{"compound": "cleavage of the Ge–O bond by HCl in water for the GeF3-OSiH3 cluster model of oxidized SiGe", "system": "extra explicit H2O: 3, etchant: 1 mol/L, preassociated, mechanism: associative", "method": "ωB97M-V/C-PCM//B3LYP-D4", "remark": "this method missed its lab check; the change with temperature is unreliable", "log10(k_Eyring/s⁻¹) per bond at 80 °C with 1 mol/L pre-associated etchant": 6.4}
{"compound": "tetragonal (P42/nmc) HfO2 with Y on 6.25% of the cation sites and compensating vacancies on 1.56% of the O sites", "system": "clamped to the polar phase's (001) plane at +1% biaxial strain, in its own lowest orientation, one quasi-random Hf30Y2O63 cell", "method": "HSE06 on r2SCAN+rVV10 geometries", "remark": "the same calculation in r2SCAN+rVV10 missed its lab check; the tetragonal cell is distorted, and is tetragonal only on average", "relative energy with respect to the ferroelectric Pca2_1 film [meV per formula unit]": 26.8}